crystal; space group; system; method; result
Ni16O17H2; P-3m1, #164; -; the RPA on the spins' coupling (on r²SCAN+U's orbitals); lead of parallel spins by the RPA -106 meV per magnetic atom
Pd6RhCoY8Sb8(110); F-43m, #216; -; r²SCAN+rVV10; surface energy 1.42 J/m2
intermetallic Ti4MoNi3; Pmma, #51; -; r2SCAN; "density 6.89 g/cm³; cohesive energy 5.09 eV/atom; states at Fermi level 0.861 per eV per atom"
CoMnSc2O6 (cobalt manganese scandium oxide); P31m, #157; -; r²SCAN+U; volume 10.8 Å³/atom
MnFeF5 (manganese iron fluoride); Pmma, #51; (001) facet; r²SCAN+U; surface energy 0.39 J/m2
Al2Ga4Te3S3; Cm, #8; -; r²SCAN+rVV10; "density 4.34 g/cm³; energy above competing phases 133 meV/atom; cohesive energy 3.62 eV/atom"
OsSe6; C2; -; r²SCAN+rVV10; formation energy -0.07 eV/atom
Zr2Y2O2N2I3F; P21/m, #11; -; diffusion Monte Carlo on cohesion (with LDA's fixed nodes); cohesive energy by diffusion Monte Carlo 6.03 eV per atom